Crystal	Space group	System	Method	Remark	Result
A15 V3As	-	(110) facet	PBEsol	-	surface energy σ 2.5 J/m²
tetragonal TaNi2Ru	P4/mmm, No. 123	-	r2SCAN	the magnetic order is undecided	largest atomic magnetic moment 0.27 Bohr magnetons; Js 0.12 T; abs((N_↑ − N_↓)/(N_↑ + N_↓)) at EF 55 %; magnetic energy difference ΔE = E_other − EFM (lowest-energy other order) 4 meV per magnetic atom
tetragonal Na2HgSiTe4	I-42m, No. 121	-	HSE06	-	calculated minimum direct energy gap 0.87 eV; calculated fundamental gap including spin–orbit effects 0.73 eV
cubic La8GaAl7O24	Pm-3m, No. 221	-	HSE06, of the electrons alone, at long wavelengths	-	Δn 0.000; refractive index n 2.061